Computed values

r2SCAN gives Si_Ir-V_Ir pair in iridium monosilicide (IrSi) (Pnma) (remark: not checked against measurements; the perfect crystal would probably distort at 0 K; a lower path may exist; the crystal distorts easily, so it may depend on the cell) a migration volume (along a) of 0.6 Å³, a Vineyard attempt frequency (along a) of 6.9 THz and a magnitude of the saddle's imaginary frequency (along a) of 2.3 THz.